Calculated properties

Co4Si3 (R-3c) (no spin) was studied in DFT-r2SCAN, where its density equals 6.99 g/cm³, its cohesive energy equals 4.93 eV/atom and its states at Fermi level equals 0.60 per eV per atom. the Ti-Mo-Sn compound TiMo₃Sn₂ (P3m1, #156) was studied in DFT-r2SCAN, where its formation energy equals -0.07 eV/atom. the yttrium zinc tantalum nitride Y₂Zn₂TaN₅ (R3̄m, #166) was studied in DFT-r2SCAN, where its computed least direct gap equals 1.59 eV. B₅C₂ (Pnma, #62) was studied in DFT-r2SCAN, where its density equals 2.56 g/cm³, its energy above competing phases equals 78 meV/atom and its cohesive energy equals 6.63 eV/atom. Mn₂SeTe₂ (C2/c, #15) was studied in r²SCAN+rVV10, where its magnetic moment equals 0.00 μB/atom. Within DFT-r2SCAN, the magnesium niobium nitride Mg₂NbN₃ (P3̄m1, #164) is found to have a shear modulus of 74 GPa and a Young's modulus of 189 GPa. the niobium nickel phosphide NbNi₃P₃ (Pbam, #55) was studied in r²SCAN+rVV10, where its volume equals 12.9 Å³/atom. Be₃F₁₂O₁₆SeTe₈ (Pm, #6) was studied in G0W0 with spin-orbit coupling, where its computed band gap equals 6.04 eV.